Calculated properties

* aqueous cleavage of the Si-O bond of SiH-O at a corner of the cage Si4O6, whose other corners bear H (a cluster model of hydrogen silsesquioxane) by HF2⁻, explicit solvation by 3 further H2O, 1 mol dm⁻³ etchant, by an associative mechanism: ωB97M-V/C-PCM//B3LYP-D4 (remark: this method missed its lab check; no saddle was found, so a constrained structure stands in for it) relative Gibbs energy of TS1 (Si-F formation, 25 °C, separated reactants taken as zero) 37.4 kJ/mol
* B_i in amorphous TaN, starting positions at the largest voids, after relaxation, mean over sites: r2SCAN (remark: a learned potential made the glass) electrons lost by B at its resting site (Bader analysis) 0.80 e, V_Bader(B) at the energy minimum 6.5 Å^3, magnetic moment of B at its equilibrium site 0.0 Bohr magnetons, dNN of B at its relaxed site 1.49 angstrom
* clean m-HfO2(-111), F atom (in F5Mo; bonded to Mo, and to 2 Hf of the surface) of the adsorbed product of the step MoF6 → MoF5* + F*, adsorbed at a surface density of 0.76 × 10¹⁴ per cm²: r²SCAN on r²SCAN+rVV10 geometries (remark: the product may have lower forms) F Bader charge (ground state) -0.74 e, Bader charge of F with the core hole (hole charge included) -0.04 e, core-hole-induced increase in the adsorbate's Bader electron count (overestimates CT) 0.25
* In-Ga-Zn oxide (amorphous, 10:1:1 metal atomic ratio), O atom (bonded to 2 In and 1 Zn; to 3 In and 1 Zn without the defect; 1.49 Å from the defect) at an O vacancy holding two H (charge +2; as one H on metal and a hydroxyl; the missing O was bonded to 3 In and 1 Zn; nearest metals In at 1.9 Å, In at 2.3 Å, Zn at 2.6 Å, In at 2.8 Å and In at 3.4 Å): HSE06 on r²SCAN geometries (remark: such values missed their lab check; a learned potential made the glass) ¹⁷O quadrupolar coupling constant C_Q 2.86 MHz
* In-Ga-Zn oxide (amorphous, 1:1:4 metal atomic ratio), Ga atom (bonded to 4 O at 1.79 to 1.89 Å), sample 3, generated by quenching, no defect introduced: r²SCAN with semicore states (remark: such values missed their lab check; a learned potential made the glass; the sign means little, as η is near 1) ⁷¹Ga C_Q 11.9 MHz
* amorphous Ga2O3, O atom (bonded to 3 Ga at 1.82 to 1.89 Å), sample 4, generated by quenching, no defect introduced: r²SCAN with semicore states (remark: such values missed their lab check; a learned potential made the glass) ¹⁷O quadrupolar coupling constant C_Q 5.08 MHz
* SiMe3(NHSiMe3) adsorbed on bare AlN(10-10), 0.59 intact molecules per nm²: HSE06-D3//r²SCAN+rVV10 (remark: not checked against measurements; at best metastable, as a reacted form is lower in r2SCAN+rVV10) adsorbate binding energy Eb (more negative = stronger binding) -2.57 eV
* single Ta atom on suspended single-layer InSe with one V_Se in the top face, initial adsorption site, atom arriving from below: r²SCAN+rVV10 QTAIM charge of Ta 1.22 e, m_Hirshfeld(Ta) 0.56 Bohr magnetons, total magnetic moment 1 Bohr magnetons, closest Ta–Se distance 2.45 angstrom, closest Ta–In distance 2.78 angstrom
* one Cr atom on free-standing monolayer 1H-WSe2 with a vacancy of one W and three of its Se neighbours (cut from the upper face): rev-vdW-DF2 on r²SCAN+rVV10 geometries (remark: not checked against measurements; leaving the opening costs more) energy barrier for penetration through the sheet from above, measured from the landing site 0.20 eV, through-sheet diffusion barrier from below, starting at the landing site 0.00 eV
* the reaction CH3NH* → CH2NH* + H* on Cu(111): RPBE//rev-vdW-DF2 activation energy from the adsorbed reactant 1.17 eV
* Si-H/NH-terminated β-Si3N4(0001) (6.0 and 6.0 nm⁻², respectively), reaction N-H* + RuO4 → N-RuO3(OH)*, 1.50 nm² supercell, gas pressure 10 Pa: transition-state theory on optB88-vdW//r²SCAN+rVV10 (remark: r2SCAN+rVV10 missed its lab check on sticking probabilities; an electron probably moves on adsorption; the product can fall back, so it assumes a further step that takes 1 s; with estimated vibrations) log10 of net reaction events per site per second at 150 °C, disregarding competing reactions -22.8, log10 of net reaction events per site per second at 250 °C, disregarding competing reactions -20.7, log10 of net reaction events per site per second at 350 °C, disregarding competing reactions -19.2, log10 of net reaction events per site per second at 450 °C, disregarding competing reactions -18.2
* gas-phase silylation reaction TiBr4 + SiH4 → Ti(SiH3)Br3 + HBr: transition-state theory with Eckart tunneling on PBE0-D3(BJ)//ωB97X-D3(BJ) (remark: not checked against measurements) log10 of the high-pressure-limit rate constant (cm³ molecule⁻¹ s⁻¹) at 100 °C -36.6, log10 of the high-pressure-limit rate constant (cm³ molecule⁻¹ s⁻¹) at 200 °C -31.4, log10 of the high-pressure-limit rate constant (cm³ molecule⁻¹ s⁻¹) at 300 °C -27.9, log10 of the high-pressure-limit rate constant (cm³ molecule⁻¹ s⁻¹) at 400 °C -25.5
* methylated amorphous SiO2 (a model of SiOCH), with 2.8 Si-CH3 and 1.4 OH per nm², reaction O-H* + Ru(cymene)(chd) → O-Ru(chd)(cymene·H)* (Ru(cymene)(chd) = (1,3-cyclohexadiene)(p-cymene)ruthenium) at a full inhibitor layer of (dimethylamino)trimethylsilane (bound by SiMe3(NMe2) + H* → SiC3H9* + C2H7N; 0.7 per nm²), 1.45 nm² cell, gas at 10 Pa: transition-state theory on r²SCAN+rVV10 (remark: not checked against measurements; an unconfirmed saddle; one patch of a glass that a learned potential made; the slab may have a lower form; with estimated vibrations) log10 of the pre-exponential factor for the reaction from the adsorbed state in s⁻¹ at 250 °C 11.9, log k (base 10, k in s⁻¹) for the surface reaction from the adsorbed state at 250 °C -8.8
* amorphous Al2O3 surface with an OH density of 7.2 nm⁻², reaction Ru(cymene)(chd) → Ru(cymene)* + chd (Ru(cymene)(chd) = (1,3-cyclohexadiene)(p-cymene)ruthenium), 1.11 nm² of surface per supercell: rev-vdW-DF2//r²SCAN+rVV10 (remark: r2SCAN+rVV10 missed its lab check on barriers; a lower path may exist; crowded by its periodic images; one patch of a glass that a learned potential made; the products lie above the transition state; the saddle may be that of another motion; the slab has a lower form) transition-state energy referenced to the reactants at infinite separation 0.34 eV
* water attack facilitated by HF(aq) on the SiN_x model cluster Si(NHSiH3)2F-NHSiH3 with rupture of the Si–N bond, explicit solvation by 3 further H2O, 1 mol dm⁻³ etchant, by an associative mechanism: LC-ωPBE-D3(BJ)/SMD//B3LYP-D4 (remark: this method missed its lab check; ωB97M-V's Si-N barriers are far below those from measured etch rates) effective activation Gibbs energy at 25 °C (maximum rise above the lowest preceding minimum, reactants and off-path minima included) 58.2 kJ/mol, lg(k/s⁻¹) per bond from Eyring theory at 25 °C and c(etchant) = 1 mol/L 2.6
* pair of neutral Sn and Os atoms in vacuum, pair energy minus the sum of the isolated-atom energies, lowest state found: scalar-relativistic MP2 (remark: not checked against measurements; lacks spin-orbit coupling, which matters here) potential energy of interaction with the atoms 1.1 Å apart 190.2 eV, potential energy of interaction with the atoms 1.2 Å apart 122.6 eV, potential energy of interaction with the atoms 1.3 Å apart 78.94 eV, potential energy of interaction with the atoms 1.4 Å apart 50.70 eV, potential energy of interaction with the atoms 1.5 Å apart 32.38 eV, potential energy of interaction with the atoms 1.6 Å apart 20.50 eV
* gaseous W(CO)2(NO), name: dicarbonyl(nitrosyl)tungsten: ωB97X-D3(BJ) tungsten–carbon distance (centre to ligand) 1.948 angstrom, W-N internuclear distance 1.792 angstrom, angle between two W–C bonds 83 deg, smallest C–W–N bond angle 93 deg, widest C–W–N angle 101 deg
* reaction Mo(EtCp)2* + O* → Mo(EtCp)* + cyclo[C(CH2CH3)(O)CHCHCHCH]* on Mo(110): r²SCAN+rVV10//rev-vdW-DF2 (remark: this method puts whole depositions too far uphill) reaction energy for separately adsorbed reactants and products 1.63 eV
* the gas-phase dissociative ionization e⁻ + TiCl3(NC4H8) → TiCl2(NC4H8)⁺ + Cl + 2 e⁻, ligand: pyrrolidino: B2GP-PLYP-D3(BJ)//ωB97X-D3(BJ) (remark: not checked against measurements) thermodynamic threshold (T = 0 K) 11.52 eV
* fluorinated (110) face of rutile-phase SnO2 carrying 4.7 terminal and 4.7 bridging fluorine atoms per square nanometer, after exchange of 2.3 oxygen atoms per square nanometer for 2 F apiece, reaction O(surface) + F2(g) → 2 F(surface) + 1/2 O2(g), periodic surface cell, 1.29 nm² in area: rev-vdW-DF2//r²SCAN+rVV10 (remark: not checked against measurements; a rebuilt layer, which a real surface needn't reach; sensitive to the slab's thickness) ΔEr averaged over coverage from 0 to this value -3.14 eV
* alpha-ThSi2-type LaSi2 [I41/amd], (100) top surface, current along [010], single crystal with fully diffuse surfaces: r²SCAN + a Boltzmann size-effect model (remark: not checked against measurements; its bulk resistivity comes from a calculation that missed its lab check) thin-film resistivity at 295 K and 5 nm thickness 34.7 μΩ-cm, thin-film resistivity at 295 K and 10 nm thickness 28.3 μΩ-cm, thin-film resistivity at 295 K and 20 nm thickness 25.1 μΩ-cm
* an O vacancy in amorphous In-Ga-Zn oxide (In:Ga:Zn = 1:3:2), 168-atom sample no. 2, Fermi level at the conduction band minimum, against ½O2: r2SCAN (remark: a learned potential made the glass; not checked against measurements; corrected for the glass's own relaxation) E_f at the most stable site (q = +2) 2.31 eV
* HCN adsorbed on Ru(10-11): detailed balance with unit sticking on r²SCAN+rVV10//rev-vdW-DF2 (remark: the same calculation in rev-vdW-DF2 missed its lab check on binding energies) log10(kd/s⁻¹) for desorption at 200 °C -11.1, log10(kd/s⁻¹) for desorption at 300 °C -6.2, log10(kd/s⁻¹) for desorption at 400 °C -2.8
* amorphous InGaZnO4, O atom (bonded to 3 In and 1 Ga; 3.51 Å from the defect) at interstitial H (charge +1; as a hydroxyl; nearest metals Ga at 2.5 Å, Zn at 2.6 Å, Zn at 2.7 Å, In at 2.7 Å and Zn at 3.1 Å): r2SCAN (remark: not checked against measurements; a learned potential made the glass; without the cell's charged background, about 0.2 eV higher per unit of positive charge; with the core hole its sign may differ) initial-state contribution to the O 1s binding energy shift from the average over O atoms in the defect-free film -0.15 eV, initial-state O 1s core-level binding energy shift relative to the same atom in the defect-free structure 0.03 eV
* amorphous In2O3, In atom (bonded to 5 O at 2.06 to 2.23 Å), sample 3, generated by quenching, no defect introduced: HSE06 on r²SCAN geometries (remark: such values missed their lab check, which had only other elements; a learned potential made the glass) ¹¹⁵In quadrupolar coupling constant C_Q 336 MHz
* an isolated pair of neutral Ni and Sb atoms, lowest electronic state found, relative to the separate atoms: scalar-relativistic CCSD(T) (remark: not checked against measurements) potential energy of interaction with the atoms 1.3 Å apart 38.30 eV, potential energy of interaction with the atoms 1.4 Å apart 23.85 eV, potential energy of interaction with the atoms 1.5 Å apart 14.54 eV, potential energy of interaction with the atoms 1.6 Å apart 8.323 eV, potential energy of interaction with the atoms 1.8 Å apart 1.815 eV, potential energy of interaction with the atoms 2 Å apart -0.548 eV
* [Ni(C4H4O6)(H2O)5](aq), octahedral, triplet, ligand bound by 1 carboxyl O, protonated at alcohol O ×2; ligand, in any protonation state: L-tartrate: ωB97M-V/SMD//B3LYP-D4 with no outer waters intrinsic atomic orbital (IAO) charge of the Ni atom 1.39 e, intrinsic atomic orbital charge on the L-tartrate ligand -1.62 e, IAO charge per coordinated H2O (avg.) 0.04 e, IAO charge on the most positive H 0.433 e, unpaired spin population on the Ni atom 1.78
* Si0.5Ge0.5(100) surface with OH bound to the Si atom and H to the Ge atom of each dimer, on alternating sides of the row, O atom (in CO2; bonded to C, and to Si of the surface) of reacted CO2 (inserted into a surface Ge-Si bond), adsorbed at a surface density of 0.82 × 10¹⁴ per cm²: r²SCAN ΔSCF on r²SCAN+rVV10 geometries (remark: not checked against measurements; one random arrangement of the alloy; other products may be lower) O 1s binding energy shift relative to O bonded to C in gas-phase CO2 -4.81 eV, O 1s CLS in the initial-state approximation, relative to O bonded to C in isolated CO2 molecules -1.37 eV, core-hole screening part of the O 1s CLS relative to O bonded to C in an isolated CO2 molecule -3.44 eV
* amorphous AlOF, ligand transfer F* + TiCl4 → Cl* + TiFCl3, which hands Cl to a top Al atom (originally bonded to 4 F and 2 O), periodic surface cell, 1.39 nm² in area: transition-state theory on rev-vdW-DF2//r²SCAN+rVV10 (remark: r2SCAN+rVV10 missed its lab check on barriers; a higher saddle may lie on the way; a lower path may exist; one site of one small amorphous model; the barrier may be largely the molecule's release from another site; the products lie above the transition state; the starting site has a lower form) log10 of the gas-surface reaction rate per open site in s⁻¹ at 1 Torr and 250 °C, gas phase as the initial state -5.2, log10 of the gas-surface reaction rate per open site in s⁻¹ at 1 Torr and 350 °C, gas phase as the initial state -4.4, base-10 logarithm of the forward rate constant in s⁻¹ at 150 °C, with the adsorbed state as the initial state -7.8, base-10 logarithm of the forward rate constant in s⁻¹ at 250 °C, with the adsorbed state as the initial state -4.1, base-10 logarithm of the forward rate constant in s⁻¹ at 350 °C, with the adsorbed state as the initial state -1.5
* gaseous InH3(C2H4), name: (ethylene)trihydridoindium: r²SCAN-D4//ωB97X-D3(BJ) (remark: not checked against measurements) vertical ionization energy 9.71 eV, adiabatic ionisation energy to the rearranged cation 7.28 eV, EA_adiab 0.68 eV, VDE of the anion 1.83 eV
* the gas-phase dissociation Rh(EtCp)(cod)⁻ → Rh(cod) + EtCp⁻, cod: 1,5-cyclooctadiene: ωB97M-V//ωB97X-D3(BJ) (remark: not checked against measurements; the ion is at best metastable) dissociation energy at 0 K 2.00 eV
* gaseous SnCl3(OiPr)⁺, doublet, cation of: trichloro(isopropoxo)tin: ωB97X-D3(BJ) (remark: the ion is at best metastable) widest Cl–Sn–O angle 103 deg